Calculated properties

With r²SCAN+U, we obtain for SrCoPuO6 in P-31c, #163 an E_f of -2.34 eV atom⁻¹.

Calculations on RbLuCdTe3 in Cmcm, #63 with r²SCAN+rVV10 yield a volume of 34.3 A^3/atom.